Calculated properties

Formula, Case, Functional, Remark, "log10(k_forward [s⁻¹]), ZPE included, at 125 °C", "log10(k_forward [s⁻¹]), ZPE included, at 400 °C"
Ga dangling bond back-bonded to three N atoms near the interface of SiO2 on the polar faces of Al0.25Ga0.75N, "0.6 Å into the Al0.25Ga0.75N from interface 1, the metal face, (0001), of Al0.25Ga0.75N against SiO2, total charge 0, reaction: among the atoms of Ga-H + H′2, a step that breaks Ga-H and H-H and forms Ga-O and H-H", HISS + transition-state theory with a kT/h prefactor, one path at one site in one model; a more direct path may be much lower; the H2 is bound to the site; not checked against measurements, 3.4, 7.5
a Si dangling bond (backed by two Si and one Ge) near the interface of HfO2/SiO2 on Si0.75Ge0.25(001) strained to Si, "0.4 Å into the Si0.75Ge0.25 from interface 1, the upper (001) face of Si0.75Ge0.25 against SiO2, total charge 0, reaction: Si-H + H2O → Si-OH + H2", RPBE + transition-state theory with a kT/h prefactor, "one path at one site in one model; more than one step, with one saddle converged; not checked against measurements", -19.6, -6.1
a regular Si-O bond near the interface of nitrided SiO2 on Si(001), "0.9 Å into the amorphous SiO2 from interface 1, total charge 0, reaction: among the atoms of Si-O + H2O, a step that breaks O-H and forms Si-O and O-H", RPBE + transition-state theory with a kT/h prefactor, one path at one site in one model; a more direct path may be much lower; a higher saddle may be missing; the reactants have a lower arrangement; not checked against measurements, -13.2, -2.3
an As dangling bond (backed by two Ga and one In) near the interface of Al2O3 on In0.5Ga0.5As(110), "1.1 Å into the In0.5Ga0.5As from interface 2, the lower (110) face of In0.5Ga0.5As against Al2O3, total charge -1, reaction: As-H + H in a bond of the channel → bare As + H2", r2SCAN + transition-state theory with a kT/h prefactor, one path at one site in one model; the reactants have a lower arrangement; not checked against measurements, 7.9, 10.2